Computed values

Si2N2O (Cmc21), P on Si's site next to P on Si's site, charge +1, spin 1/2, about C1 symmetry, nucleus: N with 1 P at 1.67 Å and 2 Si at 1.75 Å, 1.67 Å from the atom with the most spin | HSE (remark: this charge is never the stable one) | local p-channel spin population (PAW-sphere projection): 0.040 electrons
homogeneous gas reaction in which Ga(C$_{2}$H$_{5}$)$_{3}$ and Ga(CH$_{3}$)$_{3}$ swap ligands to yield Ga(C$_{2}$H$_{5}$)$_{2}$(CH$_{3}$) and Ga(C$_{2}$H$_{5}$)(CH$_{3}$)$_{2}$ | ωB97M-V on a saddle from the learned potential OrbMol-v2 (remark: not checked against measurements; DFT didn't confirm this saddle) | singlet TS electronic energy with respect to the isolated reactants: -45.5 kJ/mol
paired Nb_Mo and Cl_S substitutionals at adjacent sites in free-standing monolayer 2H-MoS$_{2}$ | r²SCAN+rVV10 (remark: not checked against measurements) | formation energy when neutral (from bcc Nb, Cl2 gas, bcc Mo and α-S): -1.13 eV
hafnon (hafnium orthosilicate), Ti on the Hf site adjacent to Al on the Si site, charge 0, spin 1/2, about Cs symmetry, nucleus: Ti with 8 O at 1.93 to 2.31 Å, part of the defect, 2.12 Å from the atom with the most spin | PBEsol on HSE06 geometries (remark: transition-metal guests' couplings missed their lab check) | ⁴⁷Ti isotropic hyperfine coupling constant: 1.59 MHz | axial component of the ⁴⁷Ti hyperfine tensor, (A∥ − a$_{iso}$)/2: -0.09 MHz
low-density a-InGaZnO$_{4}$ containing one V_O, ρ = 5.24 g cm⁻³, S3 (168-atom structural model) | HSE06 (relaxed in HSE06) + transition-state theory with r²SCAN prefactors (remark: a learned potential made the glass; not checked against measurements; corrected for the glass's own relaxation) | activation energy E$_{a}$ for diffusion of the defect with charge +2 between 100 and 400 °C: 1.61 eV | log₁₀(D₀ / cm² s⁻¹) for charge state +2, 100–400 °C: -0.1
tetragonal STO, F on the O site adjacent to Al on the Ti site, charge 0, on the O site with 2 Ti at 1.96 Å and 4 Sr at 2.76 Å | r²SCAN (remark: such values missed their lab check) | initial-state contribution to the O 1s XPS binding-energy shift from the pristine crystal, averaged over 4 atoms 2.1 Å from the defect centre: -0.17 eV | initial-state ΔBE(O 1s) vs. defect-free crystal (single atom at r = 2.8 Å from defect center): -0.13 eV | initial-state contribution to the O 1s XPS binding-energy shift from the pristine crystal, averaged over 3 atoms 3.5 Å from the defect centre: -0.01 eV | initial-state ΔBE(O 1s) vs. defect-free crystal (single atom at r = 3.6 Å from defect center): 0.04 eV | initial-state ΔBE(O 1s) vs. defect-free crystal (single atom at r = 4.8 Å from defect center): 0.13 eV | initial-state ΔBE(O 1s) vs. defect-free crystal (single atom at r = 5.0 Å from defect center): 0.42 eV
titanium monosilicide (Pnma), free-standing 1.75 nm thick (001) film, [010] transport at 300 K, slab of 28 atomic layers, each face cut at a mixed Si–Ti layer 1.13 Å above the next such layer | PBEsol on rescaled r²SCAN geometries (remark: not checked against measurements) | width-normalized ballistic conductance: 5.89 G₀/nm | area-normalized ballistic conductance: 0.263 ×10¹⁵ S/m² | area-normalized ballistic conductance relative to bulk: 1.00 | ratio of electrical conductivity to that of the bulk for a common constant relaxation time: 0.624
(0001) surface of β-Si$_{3}$N$_{4}$ bearing 6.0 OH and 6.0 NH per square nanometer, band of the O-H stretch of OH bonded to Si (one mode per cell) at the reacting site after the step O-H* + HfCl4 → O-HfCl3* + HCl, 1.5 nm² surface cell | rev-vdW-DF2 (remark: the product may have lower forms) | average length of the bonds undergoing the stretching vibration: 0.973 angstrom
homogeneous gas reaction in which Ga(C$_{2}$H$_{5}$)$_{3}$ and In(CH$_{3}$)$_{3}$ swap ligands to yield Ga(C$_{2}$H$_{5}$)$_{2}$(CH$_{3}$) and In(C$_{2}$H$_{5}$)(CH$_{3}$)$_{2}$ | PBE0-D3(BJ) on a saddle from the learned potential OrbMol-v2 (remark: not checked against measurements; DFT didn't confirm this saddle) | singlet TS electronic energy with respect to the isolated reactants: -43.4 kJ/mol
bare MgO(100) facet, reaction WF6 → WF5* + F* (dissociative adsorption), 1.41 nm² supercell | r²SCAN+rVV10 | Bader net atomic charge on the reacting Mg atom, transition state: 1.76 e | Bader net atomic charge on the reacting O atom, transition state: -1.14 e | Bader net atomic charge on the reacting W atom, transition state: 3.39 e | Bader net atomic charge on the reacting F atom, transition state: -0.79 e
theta-aluminum oxide (C2/m), Hf on the Al site adjacent to Hf on the Al site, charge +1, spin 1/2, on the Al site with 6 O at a mean 1.93 Å and the Al site with 6 O at a mean 1.93 Å, about Cs symmetry, nucleus: Al with 4 O at 1.74 to 1.78 Å, 3.25 Å from the atom with the most spin, mean of 2 alike | HSE (remark: the isotropic part lacks core polarization) | ²⁷Al isotropic hyperfine coupling constant: 9.29 MHz | b(²⁷Al) = (A$_{∥}$ − A$_{iso}$)/2: 0.50 MHz
initially bare Si(100), with buckled dimers (p(2×2)), after adding 13.5 F per nm², one impact of a neutral 15 eV Ar atom, incident along the normal, aimed at a point 0.1 Å from the highest atom, which is F, on a line that passes 0.10 Å from F 1.0 Å above the top and 1.01 Å from Si 0.2 Å below the top, slab at 0 K | PBEsol on r²SCAN geometries (remark: not checked against measurements; one trajectory, not a mean) | energy of the relaxed post-impact slab and all outgoing species at rest, relative to the initial slab plus the isolated projectile: 3.23 eV
OSG network (SiCOH) of composition Si$_{32}$C$_{16}$O$_{48}$H$_{32}$ whose bridging units are 25% CH$_{2}$, reaction Si-O + CH3OH → Si-OCH3 + H-O of one molecule with one Si-O bond, attack on Si bonded to 3 O and 1 C, cleaving one typical 1.62 Å bond to O that bridges 2 Si at 143° | r²SCAN+rVV10 (remark: not checked against measurements; the glass is a bond-switching model) | energy of the pre-reaction complex relative to the gas-phase molecule and the bare glass: -0.59 eV
short-circuited Ru(0001)/ZrO$_{2}$(111)/Ru(0001) capacitor with a polar Pca2_1 film, film thickness: 8 cation planes, electrodes: hcp Ru strained to the film, interfaces: abrupt, single domain, P reference: cubic fluorite | LDA on r²SCAN+rVV10 geometries (remark: the same calculation in HSE06 missed its lab check) | electron Schottky barrier height with polarization pointing away from the interface: 1.34 eV | electron barrier height for polarization directed toward the interface: 1.56 eV | hole barrier Φ$_{h}$ at the interface with negative bound polarization charge: 2.44 eV | Schottky barrier for holes Φ$_{Bp}$ (P toward the contact): 2.21 eV
CF adsorbed at the bare (101) facet of anatase-phase TiO$_{2}$, undissociated, 0.86 molecules/nm² | r²SCAN+rVV10 (remark: a self-trapped state could be lower; the gap nearly closes, so it's sensitive to the cell and method; at best metastable, as a reacted form is lower in r2SCAN+rVV10; a bond of the surface opens) | non-local van der Waals contribution to the adsorption energy: -0.13 eV | ΔZPE_ads: 0.14 eV | highest harmonic wavenumber of the adsorbate: 1569 cm-1
transition state of the first step of aqueous silicon–nitrogen bond cleavage by H$_{2}$F$_{3}$⁻ in the silicon nitride model compound Si(NHSiH$_{3}$)(NH$_{2}$)$_{2}$–NH$_{2}$, 3 further explicit waters, etchant at 1 mol/L, associative path; at this point: Si-F forms | B3LYP-D4/C-PCM | Si(central)–N(leaving) bond length: 1.723 angstrom | unsigned wavenumber of the imaginary mode: 115 cm-1 | forming Si–F bond distance: 2.365 angstrom | ∠(incoming group···central atom–leaving group): 178 degrees
short-circuited TiB$_{2}$(0001)/ZrO$_{2}$(001)/TiB$_{2}$(0001) capacitor with a polar Pca2_1 film and B-terminated electrodes, 8 cation monolayers, single-domain state, abrupt contacts to AlB$_{2}$-type TiB$_{2}$ strained onto the film, P defined relative to centrosymmetric cubic fluorite | r²SCAN+rVV10 (remark: not checked against measurements) | out-of-plane zero-field polarization of the structure at the film center, relative to cubic fluorite: 62.9 μC cm⁻² | D-field in the middle of the film: 64.7 μC cm⁻² | out-of-plane lattice strain in the center of the film relative to bulk under the same in-plane strain: -0.7 % | mean out-of-plane polar shift between the cation and anion sublattices in the bulk: 0.29 angstrom
c-indium(III) oxide, Ti on the In site adjacent to C on the O site, charge +2, spin 1/2, on the In site with 6 O at a mean 2.19 Å, about C1 symmetry, nucleus: In with 5 O at 2.12 to 2.16 Å, 3.46 Å from the atom with the most spin | r²SCAN on HSE06 geometries | ¹¹⁵In nuclear quadrupole coupling constant: 229 MHz | Voronoi spin population of the atom: 0.006 electrons
beta-gallium(III) oxide (C2/m), O self-interstitial adjacent to In on the Ga site, charge -1, spin 1/2, on the Ga site with 6 O at a mean 2.00 Å, about C1 symmetry, nucleus: Ga with 5 O at 1.85 to 2.10 Å, 2.1 Å from the atom with the most spin, mean of 2 alike | HSE (remark: this charge is never the stable one) | ⁶⁹Ga quadrupolar coupling constant C$_{Q}$: -23.4 MHz | quadrupolar asymmetry parameter η$_{Q}$: 0.70 | Voronoi spin population of the atom: -0.009 electrons | integrated s spin density inside the atomic PAW sphere: -0.004 electrons | local p-channel spin population (PAW-sphere projection): -0.006 electrons
clean ($\bar{1}$11) surface of monoclinic HfO$_{2}$, one impact of a neutral 25 eV Br atom, normally incident, aim offset 0.1 Å from the highest Hf atom, line passing O (at the top) at 1.69 Å and Hf (0.9 Å below the top) at 0.10 Å, slab 0 K, depth origin at the host's highest atom, increasing downward, negative above | r²SCAN molecular dynamics (remark: one trajectory, not a mean) | r(projectile–nearest atom) at t = 53.3 fs: 2.18 angstrom | r(projectile–nearest atom) at t = 72.8 fs: 2.54 angstrom | r(projectile–nearest atom) at t = 92.2 fs: 3.03 angstrom | r(projectile–nearest atom) at t = 113.1 fs: 3.29 angstrom | r(projectile–nearest atom) at t = 134.4 fs: 3.72 angstrom
non-crystalline In–Ga–Zn oxide with [In]:[Ga]:[Zn] = 2:3:1, O atom (bonded to 2 Ga and 1 Zn; 2.91 Å from the defect) at an O vacancy with one H 2.5 Å away (charge -1; as H on metal; the missing O was bonded to 2 Ga and 1 Zn; the metals nearest to the vacant site are Ga at 1.4 Å, Zn at 1.6 Å, Ga at 2.9 Å, Ga at 3.4 Å and Zn at 3.4 Å) | r²SCAN (remark: such values missed their lab check; a learned potential made the glass; metals trap two of the electrons, and in HSE06 such forms are almost never as stable as charge +1) | ¹⁷O quadrupole coupling C_Q (eQV_zz/h): 5.60 MHz | η$_{Q}$: 0.87
Ir (Fm-3m), randomly placed Ar atoms on Ir sites, 2.9 per 100 lattice sites | GGA-PBEsol | mass density: 21.9 g cm⁻³ | ΔV/V$_{0}$ vs. the defect-free crystal with equal site count (uncertainty ≥ 0.5 percentage points): 1.1 %
amorphous Ga-Zn-O with Ga:Zn = 1:5, O atom (neighbours Zn at 1.93 Å (which has 4 O), Zn at 1.94 Å (4 O), Zn at 1.96 Å (4 O), Zn at 2.06 Å (5 O); 3.55 Å from the defect) at an O vacancy (charge 0; the missing O was bonded to 4 Zn; nearest metals Zn at 1.5 Å, Zn at 1.6 Å, Zn at 2.3 Å, Zn at 2.4 Å and Zn at 3.6 Å), spectral broadening 1 eV, measured ZnO peak used as the energy calibration standard | r²SCAN with a full core hole (remark: not checked against measurements; a learned potential made the glass) | absolute height of the 1st of 2 peaks in the oxygen K-edge absorption spectrum: 0.88 Mb | O K-edge XANES peak height (absolute cross section, 2nd of 2 peaks): 0.94 Mb
amorphous In-Ga oxide (In:Ga = 2:1), O atom (bonded to 3 In; to 4 In without the defect; 2.99 Å from the defect) at interstitial H (charge -1; as a hydroxyl; nearest metals In at 2.6 Å, In at 2.6 Å, In at 2.8 Å, In at 2.9 Å and In at 3.3 Å) | LAK on r²SCAN geometries (remark: such values missed their lab check; a learned potential made the glass; metals trap two of the electrons, and in HSE06 such forms are almost never as stable as charge +1) | ¹⁷O quadrupole coupling C_Q (eQV_zz/h): 2.24 MHz
purple gold (Fm$\bar{3}$m), Ni on the Al site, chemical-potential range limited by precipitation of the pure elements or by vacancies forming spontaneously, without other compounds as competing phases | optB86b-vdW on r²SCAN geometries (remark: not checked against measurements) | solution energy of Ni under Au-rich conditions, relative to bulk Ni: 0.45 eV | solution energy of Ni under Al-rich conditions, relative to bulk Ni: 1.11 eV
Ru(0001) with 1 ML of H in fcc sites, F atom (bonded to Si; one of 2 alike) of intact adsorbed SiF2, 0.99 nm⁻² coverage | RPBE ΔSCF on r²SCAN+rVV10 geometries (remark: its lab check passed, but had no case like this; a bond of the surface opens) | F 1s binding energy (referenced to the Fermi level, calibrated to one measured line): 685.48 eV
non-crystalline In–Ga–Zn oxide with [In]:[Ga]:[Zn] = 1:1:4, O atom (bonded to 1 In and 2 Zn; to 2 In and 2 Zn without the defect; 2.81 Å from the defect) at an O vacancy holding two H (charge +2; as one H on metal and a hydroxyl; the missing O was bonded to 2 In and 2 Zn; nearest metals In at 1.9 Å, Zn at 2.1 Å, Zn at 2.2 Å, Ga at 3.1 Å and In at 3.2 Å) | HSE06 on r²SCAN geometries (remark: such values missed their lab check; a learned potential made the glass) | ¹⁷O quadrupole coupling C_Q (eQV_zz/h): 3.96 MHz
tungsten disilicide (I4/mmm), dissolved Fe, chemical-potential range limited by precipitation of the pure elements or by vacancies forming spontaneously, without other compounds as competing phases | optB86b-vdW on r²SCAN geometries (remark: not checked against measurements; may not be converged with the cell's size; this route is in doubt) | activation energy for interstitial diffusion at equilibrium under W-rich conditions, referenced to the most stable site: 4.97 eV | activation energy for interstitial diffusion at equilibrium under Si-rich conditions, referenced to the most stable site: 5.90 eV
AlH2Cp adsorbed on Al-terminated NiAl(100) | rev-vdW-DF2 (remark: an adsorbate's ring lies on the surface, and has nearly left its metal) | ΔE$_{ZPE}$ upon adsorption: -0.01 eV | Bader charge on the adsorbate (net): -2.88 e | ΔWF on adsorption, 1.0 nm² per adsorbate: -0.05 eV | highest harmonic vibrational frequency of the adsorbate: 2956 cm-1
abstraction Al(CH$_{3}$)$_{2}$Cl(g) + Br(g) → Al(CH$_{2}$)(CH$_{3}$)Cl(g) + HBr(g) | ωB97X-D3(BJ) | Hirshfeld charge of Al in the first product: 0.55 e | new Br–H bond length in the second product: 1.42 angstrom | MBO(Br–H) for the new bond in the second product: 0.99 | Hirshfeld atomic charge of Br in the second reaction product: -0.10 e
antipolar o-Hf$_{0.75}$Zr$_{0.25}$O$_{2}$ (Pbca) with 12.5% Sc cation substitution compensated by 3.12% vacancies on the O sublattice, fully relaxed Hf$_{21}$Zr$_{7}$Sc$_{4}$O$_{62}$ supercell, one special quasi-random structure | r²SCAN+rVV10 (remark: not checked against measurements) | shortest edge length of the pseudo-cubic unit cell: 5.013 angstrom | intermediate pseudocubic lattice parameter: 5.085 angstrom | max(a$_{pc}$, b$_{pc}$, c$_{pc}$): 5.194 angstrom
wurtzite ZnO (P63mc), Ag on Zn's site next to N on O's site, charge +1, spin 1/2, about Cs symmetry, nucleus: O with 4 Zn at 1.93 to 2.03 Å, 4.8 Å from the atom with the most spin | r²SCAN on HSE06 geometries (remark: this charge is never the stable one; the ground state is unsure) | quadrupolar coupling constant χ of oxygen-17: -1.55 MHz | Voronoi spin population of the atom: -0.017 electrons